[rev-vdW-DF2] SiH3CH3 on Ru/Si-terminated RuSi(110) (CsCl type) with 7.2 Cl/nm² precoverage, in-plane cell area 0.97 nm² (remark: the layer rearranges into a higher form than its reference, and a lower one may exist): q_Bader(ads) = 0.24 e, change in work function due to adsorption = -0.34 eV, ω_max of the adsorbate (harmonic) = 3037 cm^-1
[r2SCAN+rVV10] Si2Cl6 on the chlorinated rutile TiO2(110) surface carrying 2.6 terminal and 2.6 bridging Cl atoms per nm², molecular adsorbate, areal density 0.87 nm⁻² (remark: some Bader basins are ill defined): total Bader charge summed over the adsorbate atoms, net of nuclear charge = 0.02 e
[rev-vdW-DF2] Co(Me-amd)2 adsorbed on Co/Si-terminated CoSi(100) precovered with 2.6 Me-amd per nm², 1.56 nm² cell, Me-amd: N,N'-dimethylacetamidinate (remark: the surface itself rearranges; the layer rearranges into a higher form than its reference, and a lower one may exist): q_Bader(ads) = -1.11 e, change in work function due to adsorption = -0.31 eV, ω_max of the adsorbate (harmonic) = 3099 cm^-1
[rev-vdW-DF2] NH2 adsorbed on Si-terminated NbSi2(10-12) precovered with 5.9 N per nm², 1.53 nm² cell (remark: the surface itself rearranges; the layer has a lower arrangement that the search missed): q_Bader(ads) = -0.69 e, change in work function due to adsorption = -0.33 eV, ω_max of the adsorbate (harmonic) = 3462 cm^-1
[r2SCAN+rVV10] hexafluorobutadiene adsorbed on GaN(0001), with OH on three in four of the top Ga atoms and H2O on the rest, molecular adsorbate, areal density 0.95 nm⁻² (remark: the slab has an unscreened polarization field; the surface is metastable, as it has a lower form; at best metastable, as a reacted form is lower in r2SCAN+rVV10): total Bader charge summed over the adsorbate atoms, net of nuclear charge = -0.03 e, change in vacuum level on adsorption = 0.05 eV
[rev-vdW-DF2] O2 adsorbed on Ir(211) precovered with 1.6 hfac per nm², 1.82 nm² cell, hfac: hexafluoroacetylacetonate: q_Bader(ads) = -0.70 e, change in work function due to adsorption = 0.01 eV, ω_max of the adsorbate (harmonic) = 588 cm^-1
[r2SCAN+rVV10] SiH2(NEt2)2 adsorbed on a free monolayer of h-BN, coverage 0.74 per nm², intact: total Bader charge summed over the adsorbate atoms, net of nuclear charge = -0.01 e, change in vacuum level on adsorption = 0.26 eV
[rev-vdW-DF2] CHCHCHCHCHCH adsorbed on Rh(100): q_Bader(ads) = -0.50 e, ΔΦ upon adsorption (1 adsorbate per 1.16 nm²) = -0.72 eV, ω_max of the adsorbate (harmonic) = 2999 cm^-1
[rev-vdW-DF2] SiCl4 on CO-covered, Si-terminated NiSi2(111) (CO coverage 7.8 nm⁻²), in-plane cell area 1.15 nm² (remark: an adsorbed state may be short-lived; the layer has a lower arrangement that the search missed; the layer is metastable): q_Bader(ads) = 0.02 e, change in work function due to adsorption = -0.17 eV, ω_max of the adsorbate (harmonic) = 596 cm^-1
[rev-vdW-DF2] Al(C2H5)3 on C2H5-covered, Al-terminated Al3Ta(110) (C2H5 coverage 5.0 nm⁻²), in-plane cell area 1.4 nm² (remark: it may split as it lands): q_Bader(ads) = 0.00 e, change in work function due to adsorption = 0.15 eV, ω_max of the adsorbate (harmonic) = 2985 cm^-1
[rev-vdW-DF2] atomic H adsorbed on Al-terminated θ-CuAl2(001) precovered with 1.1 iPr-amd per nm², 1.83 nm² cell, iPr-amd: N,N'-diisopropylacetamidinate: q_Bader(ads) = -0.71 e, change in work function due to adsorption = 0.10 eV, ω_max of the adsorbate (harmonic) = 1680 cm^-1
[rev-vdW-DF2] H2O adsorbed on the Ru(0001) surface with 1.9 preadsorbed Cp ligands per nm², in-plane cell area 1.59 nm²: q_Bader(ads) = -0.02 e, change in work function due to adsorption = -0.05 eV, ω_max of the adsorbate (harmonic) = 3500 cm^-1
[rev-vdW-DF2] SiH2CH3 adsorbed on Si-terminated PtSi(011) (axes b < a < c) precovered with 3.8 CH3 per nm², 1.58 nm² cell: q_Bader(ads) = 0.12 e, change in work function due to adsorption = -0.03 eV, ω_max of the adsorbate (harmonic) = 3021 cm^-1
[r2SCAN+rVV10] SiH2(NHtBu)2 adsorbed on a free monolayer of WSe2, molecular adsorbate, areal density 0.66 nm⁻²: total Bader charge summed over the adsorbate atoms, net of nuclear charge = -0.01 e, change in vacuum level on adsorption = -0.15 eV
[rev-vdW-DF2] Al(acac)I adsorbed on Al-terminated Ni2Al3(10-11), acac: acetylacetonate: q_Bader(ads) = -2.38 e, ΔΦ upon adsorption (1 adsorbate per 1.21 nm²) = 0.21 eV, ω_max of the adsorbate (harmonic) = 3039 cm^-1
[rev-vdW-DF2] RhCl3 on the Al/Rh-terminated (110) surface of RhAl at an initial CH3CH(CH2)CH3 coverage of 3.0 nm⁻², in-plane cell area 1.01 nm² (remark: the layer rearranges into a higher form than its reference, and a lower one may exist; an adsorbed state may be short-lived; it may split as it lands): q_Bader(ads) = -1.56 e, change in work function due to adsorption = 0.84 eV, ω_max of the adsorbate (harmonic) = 303 cm^-1
[rev-vdW-DF2] Al(C2H5)3/NiAl(110) (Al/Ni termination, acac precoverage 1.2 × 10¹⁴ cm⁻²), 1.64 nm² cell, acac: acetylacetonate: q_Bader(ads) = -0.20 e, change in work function due to adsorption = 0.10 eV, ω_max of the adsorbate (harmonic) = 3007 cm^-1
[r2SCAN+rVV10] MeOH adsorbed on bare Ge(111), with adatoms and rest atoms (2×2), molecular adsorbate, areal density 0.60 nm⁻²: total Bader charge summed over the adsorbate atoms, net of nuclear charge = -0.01 e, change in vacuum level on adsorption = -0.14 eV
[r2SCAN+rVV10] ZrCp(NMe2)3 adsorbed on Si(111), with one Cl on each top Si atom, molecular adsorbate, areal density 0.87 nm⁻² (remark: the gap nearly closes, so it's sensitive to the cell and method): total Bader charge summed over the adsorbate atoms, net of nuclear charge = 0.04 e, change in vacuum level on adsorption = -0.12 eV
[r2SCAN+rVV10] NH2 adsorbed on fluorinated bixbyite In2O3(111) with 10.1 F per nm², molecular adsorbate, areal density 0.56 nm⁻² (remark: a self-trapped state could be lower; the gap nearly closes, so it's sensitive to the cell and method; one of several forms of this termination; a bond of the surface opens): total Bader charge summed over the adsorbate atoms, net of nuclear charge = 0.28 e, change in vacuum level on adsorption = -0.63 eV, modulus of the adsorbate's Hirshfeld-projected spin magnetic moment = 0.00 μB
[rev-vdW-DF2] MoCl5 adsorbed on Si-terminated Mo3Si(110) precovered with 17.7 Mo per nm², 1.35 nm² cell (remark: an adsorbed state may be short-lived; it may split as it lands): q_Bader(ads) = -1.88 e, change in work function due to adsorption = 0.82 eV, ω_max of the adsorbate (harmonic) = 319 cm^-1
[rev-vdW-DF2] Al(C2H5)3Br at Al-terminated ZrAl3(110) (D0₂₃ phase): q_Bader(ads) = -0.89 e, ΔΦ upon adsorption (1 adsorbate per 1.47 nm²) = 0.22 eV, ω_max of the adsorbate (harmonic) = 2999 cm^-1
[rev-vdW-DF2] Cp(ads) on Pt(111): q_Bader(ads) = 0.13 e, ΔΦ upon adsorption (1 adsorbate per 1.29 nm²) = -0.98 eV, ω_max of the adsorbate (harmonic) = 3100 cm^-1
[r2SCAN+rVV10] OH adsorbed on AlN(10-10), with one OH on each top Al and one H on each top N, coverage 1.08 per nm², intact (remark: the surface is metastable, as it has a lower form; at best metastable, as a reacted form is lower in r2SCAN+rVV10; a bond of the surface opens): total Bader charge summed over the adsorbate atoms, net of nuclear charge = -0.85 e, change in vacuum level on adsorption = -0.43 eV, modulus of the adsorbate's Hirshfeld-projected spin magnetic moment = 0.00 μB